DFT results

r2SCAN-D4//ωB97X-D3(BJ) gives the gas-phase dissociation SiClBr3 → SiClBr2 + Br (remark: not checked against measurements) a 0 K bond dissociation energy of 3.70 eV. ωB97M-V//ωB97X-D3(BJ) gives the gas-phase dissociation Sn(nBu)Cl2 → SnCl2 + nBu (remark: not checked against measurements) a 0 K bond dissociation energy of 0.91 eV. r2SCAN-D4//ωB97X-D3(BJ) predicts that the gas-phase dissociation CH2FCF3 → CF3 + CH2F (parent molecule: 1,1,1,2-tetrafluoroethane) (remark: not checked against measurements) has a 0 K bond dissociation energy of 3.79 eV. ωB97M-V//ωB97X-D3(BJ) gives the gas-phase dissociation PhOMe → Ph + OCH3 (parent molecule: anisole) (remark: not checked against measurements) a 0 K bond dissociation energy of 4.30 eV.